Calculated properties

Task: estimate the PBEsol result for Be₂ZnN₂ (P-3m1, trigonal).
Answer: ρ_calc 4.827 g/cm3, average distance from each atom to its closest neighbor 1.846 Å, lattice parameter a 2.939 Å, c lattice constant 5.122 Å and mean bond length between the Zn site and its 6 nearest neighbours 2.232 Å

Task: estimate the PBEsol result for AlFeBi₂S₆ (R3, rhombohedral).
Answer: ρ_calc 5.490 g/cm3, average distance from each atom to its closest neighbor 2.438 Å, lattice parameter a 6.599 Å, c lattice constant 16.68 Å and first-shell ⟨d⟩ at the S site 2.402 Å

Task: estimate the PBE result for ZnGeAs2 (R3m).
Answer: ρ_calc 5.045 g/cm3, average distance from each atom to its closest neighbor 2.457 Å, lattice parameter a 4.075 Å, c lattice constant 19.76 Å and mean bond length between the As site and its 4 nearest neighbours 2.495 Å
Experimentally, ZnGeAs2 (chalcopyrite, I-42d) has a density of 5.32 g/cm³.

Q: What does PBEsol give for Heusler Co₂FeSi (+1% biaxial strain in the (001) plane)?
A: The ρ_calc is 7.724 g/cm3, the average distance from each atom to its closest neighbor is 2.416 Å, the shortest Si nearest-neighbour distance is 2.416 Å, the distance from Si to its farthest first-shell neighbor is 2.416 Å and the (001) out-of-plane strain is -1.335 %.

Q: What does PBE+D3(BJ) give for ScBiSeTe₂ (R3m, rhombohedral)?
A: The ρ_calc is 6.787 g/cm3, the average distance from each atom to its closest neighbor is 2.892 Å, the lattice parameter a is 4.108 Å, the c lattice constant is 29.54 Å and the mean bond length between the Sc site and its 6 nearest neighbours is 2.840 Å.

Q: What does PBEsol give for Pd₄SiGe (P-6m2, hexagonal)?
A: The ρ_calc is 10.23 g/cm3, the average distance from each atom to its closest neighbor is 2.535 Å, the lattice parameter a is 4.209 Å, the c lattice constant is 5.568 Å and the first-shell ⟨d⟩ at the Pd site is 2.753 Å.

Task: estimate the r²SCAN result for Pt₈Ge₃Si (P-6m2, hexagonal).
Answer: ρ_calc 16.00 g/cm3, average distance from each atom to its closest neighbor 2.517 Å, lattice parameter a 4.118 Å, c lattice constant 12.77 Å and first-shell ⟨d⟩ at the Pt site 2.868 Å

Task: estimate the PBEsol result for Zn₂Mg₃Se₅ (C2/m, monoclinic).
Answer: ρ_calc 5.096 g/cm3, average distance from each atom to its closest neighbor 2.662 Å, lattice parameter a 12.62 Å, b lattice parameter 3.807 Å, c lattice constant 9.326 Å and β (conventional cell) 119.4 deg

Task: estimate the PBE result for AlMn₂W (Fm-3m, cubic).
Answer: ρ_calc 10.40 g/cm3, average distance from each atom to its closest neighbor 2.552 Å, lattice parameter a 5.894 Å and mean bond length between the W site and its 8 nearest neighbours 2.552 Å

Task: estimate the r²SCAN result for rock-salt RbBr.
Answer: ρ_calc 3.303 g/cm3, average distance from each atom to its closest neighbor 3.464 Å, lattice parameter a 6.928 Å and mean bond length between the Rb site and its 6 nearest neighbours 3.464 Å
Experiment gives RbBr (Fm-3m) a density of 3.35 g/cm³ (single crystal, 300 K) and a = 6.85 Å.

Task: estimate the PBE result for AlScSi₂O₇ (C2, monoclinic).
Answer: ρ_calc 3.373 g/cm3, average distance from each atom to its closest neighbor 1.706 Å, lattice parameter a 6.345 Å, b lattice parameter 8.227 Å, c lattice constant 4.634 Å and β (conventional cell) 102.2 deg

Task: estimate the PBEsol result for MnO (Pmc2₁, orthorhombic).
Answer: ρ_calc 4.831 g/cm3, average distance from each atom to its closest neighbor 1.987 Å, lattice parameter a 3.332 Å, b lattice parameter 5.314 Å and mean bond length between the O site and its 4 nearest neighbours 2.001 Å
Measurements on MnO (cubic, Fm-3m) find a density of 5.37 g/cm³ (298 K).

Q: What does PBEsol give for Fe2Co3Pt3 (R-3m)?
A: The ρ_calc is 14.34 g/cm3, the average distance from each atom to its closest neighbor is 2.427 Å, the lattice parameter a is 4.157 Å, the c lattice constant is 20.29 Å and the mean bond length between the Pt site and its 14 nearest neighbours is 2.710 Å.

Task: estimate the PBE result for CuSc2PbO6 (P-6m2).
Answer: ρ_calc 5.903 g/cm3, average distance from each atom to its closest neighbor 2.049 Å, lattice parameter a 3.632 Å, c lattice constant 11.24 Å and mean bond length between the Cu site and its 5 nearest neighbours 1.992 Å

Q: What does PBEsol give for PtGe (P2₁3, cubic)?
A: The ρ_calc is 13.84 g/cm3, the average distance from each atom to its closest neighbor is 2.566 Å, the lattice parameter a is 5.046 Å and the mean bond length between the Pt site and its 13 nearest neighbours is 2.941 Å.

Q: What does PBEsol give for Ge3N4 (I-43d) (+2.4% uniaxial strain along [110])?
A: The ρ_calc is 5.689 g/cm3, the average distance from each atom to its closest neighbor is 1.852 Å, the shortest N nearest-neighbour distance is 1.850 Å, the distance from N to its farthest first-shell neighbor is 1.865 Å and the strain averaged over the two transverse directions is -0.618 %.
Experimentally, unstrained Ge3N4 (hexagonal) has a density of 5.25 g/cm³ (powder, 298 K).

Task: estimate the PBE result for CoMgO₂ (Cm, monoclinic) (remark: not the ground state).
Answer: ρ_calc 3.968 g/cm3, average distance from each atom to its closest neighbor 1.976 Å, lattice parameter a 10.37 Å, b lattice parameter 6.551 Å, c lattice constant 7.680 Å and β (conventional cell) 132.3 deg

Task: estimate the r²SCAN result for PtSb4 (Ccce).
Answer: ρ_calc 8.883 g/cm3, average distance from each atom to its closest neighbor 2.785 Å, lattice parameter a 6.349 Å, b lattice parameter 12.37 Å, c lattice constant 6.497 Å and mean bond length between the Sb site and its 4 nearest neighbours 2.992 Å

Q: What does PBEsol give for HfFe₂PbO₆ (R32, rhombohedral)?
A: The ρ_calc is 9.161 g/cm3, the average distance from each atom to its closest neighbor is 1.996 Å, the lattice parameter a is 5.404 Å, the c lattice constant is 12.76 Å and the mean bond length between the Pb site and its 12 nearest neighbours is 2.713 Å.

Task: estimate the PBEsol result for Al₂CoCu (Fm-3m, cubic).
Answer: ρ_calc 6.052 g/cm3, average distance from each atom to its closest neighbor 2.505 Å, lattice parameter a 5.786 Å and mean bond length between the Cu site and its 8 nearest neighbours 2.505 Å

Q: What does LDA give for NbTi₃C₄ (P-43m, cubic) (+1% uniaxial strain along [110])?
A: The ρ_calc is 4.608 g/cm3, the average distance from each atom to its closest neighbor is 2.023 Å, the shortest Ti nearest-neighbour distance is 2.021 Å, the distance from Ti to its farthest first-shell neighbor is 2.025 Å and the strain averaged over the two transverse directions is -0.385 %.

Q: What does PBE give for TiMoC (P3m1) (+2.4% biaxial strain in the (10-10) plane) (remark: doubtful: the cells may differ in a second way, such as a distortion that only some of them made, so their differences needn't come from the stated change)?
A: The ρ_calc is 6.666 g/cm3, the average distance from each atom to its closest neighbor is 2.100 Å, the shortest C nearest-neighbour distance is 2.097 Å, the distance from C to its farthest first-shell neighbor is 2.145 Å and the (10-10) out-of-plane strain is -2.177 %.

Q: What does PBEsol give for GeO₂ (P6₃/mmc, hexagonal)?
A: The ρ_calc is 2.699 g/cm3.
In experiments on GeO2 (phase not stated), the density is 4.228 g/cm³ (given as specific gravity).

Q: What does r²SCAN give for ZrWTiC₂ (R3m, rhombohedral)?
A: The ρ_calc is 8.983 g/cm3, the average distance from each atom to its closest neighbor is 2.166 Å, the lattice parameter a is 3.136 Å, the c lattice constant is 22.59 Å and the mean bond length between the Zr site and its 6 nearest neighbours is 2.325 Å.